DFT results

Crystal & System & Functional & Remark & Change in spin moment of the ferromagnetic slab upon adsorption [μB per molecule] \\
\hline
bare Ni(111) & ordered monolayer of the phosphonic acid C11H25O3P (R-PO(OH)2 → RPO3H* + ½ H2, R = undecyl), 3.85 molecules per nm², 1 per cell & BEEF-vdW on rev-vdW-DF2 geometries & not checked against measurements; uncertain by about 0.2 μB & 0.2 \\
bare Co(0001) substrate & ordered monolayer of the thiol C18H38S (R-SH → RS* + ½ H2, R = octadecyl), 2-molecule cell, 5.44 molecules/nm² & rev-vdW-DF2 & not checked against measurements; uncertain by about 0.2 μB & -0.5 \\